Simulation summary

r2SCAN meta-GGA gives Fe2HfAl [Fm-3m] a theoretical band gap of 0.00 eV. r2SCAN meta-GGA predicts that Ba2Cu3 [R-3m] has a theoretical band gap of 0.00 eV. r2SCAN+rVV10 predicts that Ni2GeSe3 [P-3m1] has a theoretical band gap of 0.00 eV. HSE06 hybrid DFT gives TiTcCoGe [F-43m] a theoretical band gap of 0.89 eV. HSE06 hybrid DFT gives PuPd2PH [Cmcm] a theoretical band gap of 0.00 eV. HSE06 hybrid DFT predicts that Na2PuSe2S [C2/m] has a theoretical band gap of 1.28 eV. r2SCAN meta-GGA gives Ti6In2N [I4/mmm] a theoretical band gap of 0.00 eV. HSE06 hybrid DFT gives Li2LaGdF8 [I-4] a theoretical band gap of 9.88 eV. HSE06 hybrid DFT predicts that K3YBi2Se6 [C2/m] has a theoretical band gap of 2.48 eV. HSE06 hybrid DFT predicts that C5H5CdCl3N4 [P21/c] has a theoretical band gap of 4.31 eV. HSE06 hybrid DFT gives Ti2Rh9Cu [P4/mmm] a theoretical band gap of 0.00 eV. r2SCAN meta-GGA predicts that cubic NaNbO3 has a theoretical band gap of 2.08 eV. Measurements on NaNbO3 (Pm-3m) find an optical gap of 3.29 eV (cubic, powder, polymerised gel synthesis, UV-visible absorption). r2SCAN+rVV10 predicts that Rb2KNpSe4 [P2/m] has a theoretical band gap of 0.61 eV. r2SCAN+rVV10 predicts that Rb2TaNiS4 [Fddd] has a theoretical band gap of 0.61 eV. HSE06 hybrid DFT gives MgMn3CrO8 [Cm] a theoretical band gap of 2.33 eV. HSE06 hybrid DFT predicts that Ag3Bi3NpS8 [R-3m] has a theoretical band gap of 1.10 eV. HSE06 hybrid DFT gives Bi2Cu(SeO3)4 [P21/c] a theoretical band gap of 3.82 eV. r2SCAN meta-GGA predicts that Th2TaNbN6 [P21/c] has a theoretical band gap of 0.79 eV. HSE06 hybrid DFT predicts that PrP5O14 [P21/c] (remark: 4f levels left out) has a theoretical band gap of 7.53 eV. HSE06 hybrid DFT predicts that Rb2SbBr5 [I4mm] has a theoretical band gap of 3.41 eV. HSE06 hybrid DFT gives Am2O2(CO3) [Cmcm] a theoretical band gap of 2.93 eV. r2SCAN meta-GGA gives VCrIr2 [P4/mmm] a theoretical band gap of 0.00 eV. HSE06 hybrid DFT gives Ba2Cu4USe6 [P21/c] a theoretical band gap of 1.94 eV. HSE06 hybrid DFT predicts that MgHF [Pmn21] has a theoretical band gap of 6.05 eV.